DFT results

rev-vdW-DF2 run on solid Sn(C10H21N2)(hmds) (C10H21N2 has SMILES CC(C)(C)N=CC[N-]C(C)(C)C), molecular solid, space group P-1, 2 f.u. per primitive cell, ordered approximation to the disordered crystal (remark: this method missed its lab check on differences between like compounds; this functional's sublimation energies depend on the pseudopotentials) finished: static sublimation energy (no vibrations) = 132.2 kJ/mol, sublimation enthalpy at 298 K (estimated as the static energy minus 2RT) = 127.3 kJ/mol, energy to separate the crystal into unrelaxed molecules = 138.0 kJ/mol, energy change of a free molecule on relaxing from its shape in the crystal = -5.8 kJ/mol
ωB97M-V/SMD//B3LYP-D4 run on cleavage of the Y–O bond of the yttrium silicate cluster model Y(OH)2(H2O)-OSi(OH)3 by HF2⁻ in water, 3 additional explicit waters, etchant concentration 1 mol L⁻¹, via initial coordination of the entering ligand to the metal, not the lowest route located (remark: this method missed its lab check; the metal has fewer neighbors than in many solids, so may react far more easily than its film; the metal may hold too few waters; ωB97M-V's barriers on metals are below measured ones; forms with a further bridge, which can be much lower, were left out) finished: Gibbs energy barrier at 25 °C (largest rise from the reactants or any minimum reached first) = 49.8 kJ/mol
binary-encounter-Bethe (BEB) theory on Hartree-Fock orbitals with an ωB97M-V threshold run on gaseous SrCp2, name: bis(cyclopentadienyl)strontium (remark: not checked against measurements) finished: total electron-impact ionization cross section at 70 eV = 25.6 Å², total electron-impact ionization cross section at 100 eV = 24.5 Å², total electron-impact ionization cross section at 200 eV = 19.0 Å², total electron-impact ionization cross section at 500 eV = 10.9 Å², total electron-impact ionization cross section at 1000 eV = 6.59 Å²
r2SCAN+rVV10 run on amorphous SiO2 surface with an OH density of 4.1 nm⁻², reaction O-H* + Hf(NEtMe)4 → O-Hf(NEtMe)3* + HNEtMe (first ligand exchange), 1.45 nm² supercell (remark: one patch of a glass that a learned potential made) finished: H-N distance at the transition state (a bond that the reaction forms) = 1.19 Å, Hf-O distance at the transition state (a bond that the reaction forms) = 3.30 Å, O-H distance at the transition state (a bond that the reaction breaks) = 1.30 Å, Hf-N distance at the transition state (a bond that the reaction breaks) = 2.17 Å, lower bound on the transition state's imaginary frequency = 121 cm-1